Calculated properties

The reaction Hf(OtBu)4 → Hf(OtBu)3* + OtBu* (Hf(OtBu)4 = tetrakis(tert-butoxo)hafnium) on clean C54-TiSi2(001) (1.57 nm² supercell) was studied in optB88-vdW//r²SCAN+rVV10 (remark: r2SCAN+rVV10 missed its lab check on barriers; the saddle may be that of another motion; the slab has a lower form), where its activation energy Ea referenced to the adsorbed state equals 0.77 eV and its ETS − E(separated reactants) equals -2.76 eV.
Within rev-vdW-DF2, an ordered monolayer of the carboxylic acid C13H26O2 (R-COOH → RCOO* + ½ H2, R = dodecyl) on unmodified molybdenum (110) (remark: not checked against measurements; a small difference, which magnifies errors; at one density or more, a carboxylate has bent over, and binds through its carbon too) is found to have an incremental reaction energy per added molecule (3.58 → 4.09 nm⁻², negative if exothermic) of -2.7 eV and an incremental reaction energy per added molecule (4.09 → 4.77 nm⁻², negative if exothermic) of -3.2 eV.
the reaction SiHOC(CH3)(CHC(CH3)(O))* → acac* + SiH* on Ru(10-11) (acac: acetylacetonate) was studied in harmonic transition-state theory on RPBE//rev-vdW-DF2, where its log10 kf(200 °C) in s⁻¹ equals 9.1, its log10 kf(300 °C) in s⁻¹ equals 9.7, its log10 kf(400 °C) in s⁻¹ equals 10.2 and its log10 of the reverse rate constant in s⁻¹ at 300 °C, per site at unit coverages equals 2.6.
Within ωB97M-V//ωB97X-D3(BJ), the gas-phase electron-impact ion-pair formation B2(OH)4 + e⁻ → B(OH)2⁺ + B(OH)2⁻ + e⁻ (parent molecule: tetrahydroxydiboron) (remark: not checked against measurements) is found to have a minimum energy thermochemically required for the reaction at 0 K of 10.54 eV.
Within binary-encounter-Bethe (BEB) theory on Hartree-Fock orbitals with an ωB97M-V threshold, gaseous SbH2(OEt) (name: ethoxodihydridoantimony) (remark: not checked against measurements) is found to have a total electron-impact ionization cross section at 70 eV of 11.8 Å², a total electron-impact ionization cross section at 100 eV of 11.4 Å², a total electron-impact ionization cross section at 200 eV of 8.90 Å², a total electron-impact ionization cross section at 500 eV of 5.18 Å² and a total electron-impact ionization cross section at 1000 eV of 3.12 Å².
An O atom (of a hydroxyl; neighbours Zn at 2.05 Å (which has 3 O), In at 2.14 Å (5 O); H at 0.973 Å; 0.97 Å from the defect) at interstitial H (charge -1; as a hydroxyl; nearest metals Zn at 2.6 Å, In at 2.8 Å, Ga at 2.9 Å, Ga at 2.9 Å and In at 3.1 Å) in reduced-density amorphous InGaZnO4 (ρ = 5.53 g cm⁻³) was studied in HSE06 ΔSCF on r²SCAN geometries (remark: a learned potential made the glass; it may ionize in a larger cell; metals trap two of the electrons, and in HSE06 such forms are almost never as stable as charge +1; without the cell's charged background, about 0.2 eV higher per unit of positive charge), where its O 1s XPS binding energy shift vs. the mean over O atoms in the defect-free film equals 0.12 eV.
Within harmonic transition-state theory on r²SCAN+rVV10//rev-vdW-DF2, the elementary step CH2N* + * → HCN* + H* on W(110) (remark: the same calculation in rev-vdW-DF2 missed its lab check on barriers) is found to have a log10 kf(200 °C) in s⁻¹ of 11.6, a log10 kf(300 °C) in s⁻¹ of 11.9, a log10 kf(400 °C) in s⁻¹ of 12.1 and a log10 of the reverse rate constant in s⁻¹ at 300 °C, per site at unit coverages of 1.0.
the reaction Ta((CH3)3CN)(NH2)* → Ta((CH3)3CNH)(NH)* on N-terminated ε-TaN(10-11) was studied in harmonic transition-state theory on r²SCAN+rVV10//rev-vdW-DF2 (remark: the same calculation in rev-vdW-DF2 missed its lab check on barriers), where its log10 kf(200 °C) in s⁻¹ equals -7.5, its log10 kf(300 °C) in s⁻¹ equals -4.0, its log10 kf(400 °C) in s⁻¹ equals -1.6 and its log10 kb(300 °C) in s⁻¹, backward reaction equals -2.3.